r2SCAN run on Al(SeH)Se (space group No. 6), (101) surface finished: surface energy = 0.11 J m⁻²
r2SCAN run on hexagonal ScRuSi, (0001) surface finished: surface energy = 2.28 J m⁻²
r2SCAN run on α-diniobium carbide (space group No. 62), (101) surface finished: surface energy = 2.89 J m⁻²
r2SCAN+rVV10 run on Sb3Te2Se (space group No. 164), (0001) surface finished: surface energy = 0.16 J m⁻²
r2SCAN run on half-Heusler titanium nickel tin, (331) surface, spin-restricted (remark: may be polar) finished: surface energy = 2.09 J m⁻²
r2SCAN+U run on MnGa2F6 (space group No. 62), (101) surface finished: surface energy = 0.39 J m⁻²
r2SCAN run on La2Au2Cd (space group No. 127), (210) surface finished: surface energy = 0.97 J m⁻²
r2SCAN run on CuMnTeO6 (space group No. 7), (10-1) surface finished: surface energy = 1.21 J m⁻²
r2SCAN run on MnFe7 (space group Fm-3m), (100) surface finished: surface energy = 2.16 J m⁻²
r2SCAN run on β-silver metavanadate (space group No. 8), (40-1) surface finished: surface energy = 0.38 J m⁻²
r2SCAN run on thortveitite (Sc2Si2O7) (space group C2/m), (20-1) surface finished: surface energy = 1.23 J m⁻²
r2SCAN+U run on Pb8Ti8O23 (space group No. 6), (20-3) surface (remark: may be polar) finished: surface energy = 0.86 J m⁻²
r2SCAN run on CoSeS (space group No. 198), (110) surface finished: surface energy = 0.79 J m⁻²
r2SCAN run on NaBeAsO4 (space group No. 82), (001) surface finished: surface energy = 0.97 J m⁻²
r2SCAN run on PbLu2S4 (space group No. 62), (100) surface finished: surface energy = 0.46 J m⁻²
r2SCAN run on TaCoNi2 (space group No. 38), (011) surface finished: surface energy = 2.58 J m⁻²
r2SCAN run on Al4As3P (space group P-43m), (310) surface finished: surface energy = 1.16 J m⁻²
r2SCAN run on RhAg8 (space group I4/mmm), (110) surface finished: surface energy = 1.00 J m⁻²
r2SCAN+rVV10 run on β-magnesium sulfate, (111) surface finished: surface energy = 0.83 J m⁻²
r2SCAN run on Li3AlH6 (space group R-3), (01-12) surface finished: surface energy = 0.47 J m⁻²
r2SCAN+rVV10 run on CdZnMnTe3 (space group No. 44), (001) surface (remark: may be polar) finished: surface energy = 1.30 J m⁻²
r2SCAN run on Ba4GdCu3O9 (space group No. 223), (110) surface finished: surface energy = 1.19 J m⁻²
r2SCAN+rVV10 run on Hg3Te2Cl2 (space group No. 199), (310) surface finished: surface energy = 0.41 J m⁻²
r2SCAN run on LaPt2GaSi (space group No. 129), (201) surface finished: surface energy = 1.24 J m⁻²